DFT results

Q: What does DFT (PBEsol) give for Cl diffusion along the coincidence interface of Mo(001) with TiN(001) (periodic interface cell with 8:9 surface cells, 45° between the lattices, TiN strain -0.7% × -0.7%) (remark: the same calculation in r2SCAN missed its lab check; an idealized interface)?
A: The diffusion barrier of the Cl_MoV_Mo pair along [010] is 2.07 eV, the diffusion barrier of the Cl_MoV_Mo pair along [-100] is 2.07 eV, the Em(Cl_i) along [010], interstitial or interstitialcy is 1.85 eV and the Em(Cl_i) along [-100], interstitial or interstitialcy is 1.85 eV.